[r²SCAN] Mg2Pt7Au (space group P4/mmm): V/N = 15 Å3/atom
[r²SCAN] Ta2Nb2Si2C3 (space group P63/mmc): V/N = 13 Å3/atom
[r²SCAN] caesium hexafluorotantalate (space group R-3, #148): modulus of rigidity (G) = 7 GPa, E = 18 GPa
[r²SCAN] Hf2Nb3AlSi2As (space group Pnma, #62): compression modulus = 171 GPa
[r²SCAN] Zr2RuPd2Pb2 (space group I4/mmm, #139): compression modulus = 71 GPa
[r²SCAN] Ta2Os(116) surface (space group I4/mmm, #139): workfunction = 4.1 eV
[HSEsol] Ca4Al6O13 (space group I-43m): total magnetic moment per atom = 0.0 μ_B/atom
[r²SCAN+rVV10] RaTiO3 (space group P63/mmc): E_f = -3.4 eV/atom
[HSE] Mg3B2N4 (space group P2/c, #13): calculated min. direct gap = 3.92 eV, crystallographic density D_x = 1.91 g/cm3, formation energy with respect to competing phases = 96 meV/atom
[r²SCAN] GdY7Si8O28 (space group P1): E_f = -3.5 eV/atom
[r²SCAN] SrPd7ClF15 (space group R3, #146): maximum magnetic moment on an individual atom = 1.37 Bohr magnetons, net magnetization = 0.07 T, energy of the lowest non-ferromagnetic order relative to the ferromagnetic state = -78 meV per magnetic atom
[r²SCAN] Pt8Pb (space group R-3m): V/N = 16 Å3/atom
[r²SCAN+rVV10] PbHfS3 (space group Pnma, #62): E_f = -1.3 eV/atom
[r²SCAN] CsLi17Nb18O36 (space group P-3, #147): total magnetic moment per atom = 0.0 μ_B/atom
[r²SCAN+rVV10] BiSb3Te6 (space group R3m), neutral Te vacancy: change in total cell magnetization due to one vacancy = 0.00 Bohr magnetons
[r²SCAN] Mg2HfZrN4 (space group R-3m, #166): ε_∞ (r2SCAN) = 7.44
[r²SCAN+rVV10] Cs4ZnSe3 (space group P21/m), (101) surface: surface energy σ = 0.3 J m⁻²
[RPBE] Pd3Zn23 (space group Pm, #6) (remark: −0.51 eV and −0.54 eV on other faces): DFT-RPBE CO adsorption energy = -0.12 eV
[r²SCAN] Pr3IrTe2 (space group C2/m, #12): compression modulus = 62 GPa
[r²SCAN] Mn3Fe9Si4(131) surface (space group Amm2, #38): surface energy σ = 1.9 J m⁻²
[r²SCAN] NbMn2Co4Sb4 (space group P4/mmm, #123): E_f = 0.0 eV/atom
[r²SCAN] TaW2Mo2 (space group I4/mmm, #139): crystallographic density D_x = 15.23 g/cm3, formation energy with respect to competing phases = -5 meV/atom, cohesive energy E_c = 7.15 eV/atom, density of states at the Fermi energy = 0.30 per eV per atom
[r²SCAN] LaZr4C2N3 (space group R-3m), (10-110) surface: r2SCAN molecular adsorption energy of NH3 = -0.80 eV
[r²SCAN] Mg15PdGa32O64 (space group C2/m): crystallographic density D_x = 5.43 g/cm3, formation energy with respect to competing phases = 22 meV/atom, cohesive energy E_c = 5.00 eV/atom